| formula | symmetry | system | functional | result |
|---|---|---|---|---|
| monoclinic MnRuPt₆ | C2/m, no. 12 | 99Ru Mössbauer spectrum | r2SCAN | isomer shift (IS) at the Ru site relative to Ru metal -0.40 mm/s; eQV_zz(Ru) 0.16 mm/s; EFG V_zz (Ru) 2.04 ×10²¹ V/m²; Ru-site field-gradient asymmetry parameter 0.72 |
| LiPuCl5 | C2/c | - | r²SCAN+rVV10 | ΔE_hull 70 meV/atom; crystal binding energy relative to isolated atoms 3.77 eV/atom; mass per unit volume 3.55 g cm⁻³; formation energy E_f calculated with spin–orbit coupling (SOC) -2.086 eV/atom |
| orthorhombic VMnRuPt | Pmmm, no. 47 | - | r2SCAN | Pt 5d orbital occupancy per atom 8.9; DOS-weighted average of E − E_F over occupied Pt 5d states -4.06 eV |
| triclinic In₄Ga | P1̄, no. 2 | - | r2SCAN | elastic modulus c44 9.6 GPa; elastic modulus c55 7.7 GPa; elastic modulus c66 9.2 GPa; elastic modulus c14 -0.4 GPa; elastic modulus c15 3.5 GPa; elastic modulus c16 3.7 GPa |
| orthorhombic CrPt₆Cu₅ | Immm, no. 71 | - | r2SCAN | elastic modulus c44 97.9 GPa; elastic modulus c55 99.5 GPa; elastic modulus c66 102 GPa |
| WCoPt | Imm2 | - | r2SCAN | calculated band-gap energy 0.00 eV |
| triclinic Y₆IrI₁₀ | P1̄, no. 2 | - | r²SCAN+rVV10 shifted to the HSE06 gap | index of refraction at 589 nm along a principal axis tilted 4° from a 2.20; n(589 nm) at 18° from the b axis 2.61; 589 nm index of refraction with vibration direction nearly normal to (001) 2.74 |
| monoclinic Dy(H₂PO₂)₃ | C2/m, no. 12 | - | r²SCAN+rVV10 | mass per unit volume 2.99 g cm⁻³ |
| CaPt2Al2 | P4/nmm | - | r2SCAN | 3d-projected local density of states at the Fermi level per eV per calcium atom 0.46; 5d-projected local density of states at the Fermi level per eV per platinum atom 0.23; 3p-projected local density of states at the Fermi level per eV per aluminum atom 0.53 |
| MnTaO5 | Pnma | - | HSE06 | largest magnitude of the magnetisation integrated over one Mn-centred atomic sphere 1.45 Bohr magnetons |
| monoclinic SrAg₂SnSe₂S₂ | C2, no. 5 | - | r²SCAN+rVV10 shifted to the HSE06 gap | calculated absorption onset relative to the band gap 1.25 eV; E_onset (direct absorption, α = 10/μm) 2.68 eV; direct optical absorption coefficient α at λ = 589 nm 1.2 per μm; ideal solar cell efficiency for a 0.5 μm thick absorber with direct absorption only 7.7 % |
| GdMgGa | P-62m | - | r2SCAN | maximum sphere-projected spin moment 7.20 Bohr magnetons |
| tetragonal Zr₄IrAg | P4/mmm, no. 123 | - | r2SCAN | nearest-neighbour bond length d(Zr–Ir) 2.85 Å; nearest-neighbour bond length d(Zr–Ag) 3.02 Å |
| orthorhombic Ti₄Zn₃Sn | Pmma, no. 51 | - | r2SCAN | volume 16.4 Å³/atom |
| Sr5Cr3O12F | P63 | - | r²SCAN+U | effective mass of electrons 13.00 m_e |
| orthorhombic Cu₂NiTeO₆ | I2₁2₁2₁, no. 24 | - | r²SCAN+U | spontaneous magnetization 0.11 T |
| orthorhombic Sc₃SnN | Cmmm, no. 65 | - | r2SCAN | average volume of scandium atoms by Bader partitioning 12.6 Å3; average volume of tin atoms by Bader partitioning 37.6 Å3; average volume of nitrogen atoms by Bader partitioning 14.6 Å3 |
| tetragonal Pd₅Ag₂Zn | I4/mmm, no. 139 | - | r2SCAN | calculated band-gap energy 0.00 eV |
| trigonal CeTiSbO₆ | P312, no. 149 | - | r²SCAN+U | formation energy -2.90 eV/atom |
| monoclinic Rb₂NiOs₃O₁₂ | C2, no. 5 | - | r2SCAN | nearest-neighbour bond length d(Os–O) 1.78 Å; nearest-neighbour bond length d(Ni–O) 1.95 Å; nearest-neighbour bond length d(Rb–O) 3.01 Å |
| monoclinic Mn₂Ta₂O₇ | C2/m, no. 12 | - | r²SCAN+U | elastic modulus c11 255 GPa; elastic modulus c12 100 GPa; elastic modulus c13 106 GPa; elastic modulus c22 97.2 GPa; elastic modulus c23 75.3 GPa; elastic modulus c33 155 GPa |
| monoclinic HfTi₆Mn₂ | C2/m, no. 12 | - | r2SCAN | nearest-neighbour bond length d(Ti–Mn) 2.50 Å; nearest-neighbour bond length d(Hf–Mn) 2.77 Å |
| triclinic C₁₀H₁₀N₄OS | P1̄, no. 2 | - | r²SCAN+rVV10 | calculated minimum direct band gap 2.58 eV |
| Ba2Au4Ge5 | Fmmm | - | r2SCAN | average volume of barium atoms by Bader partitioning 26.5 Å3; average volume of gold atoms by Bader partitioning 24.5 Å3; average volume of germanium atoms by Bader partitioning 20.9 Å3 |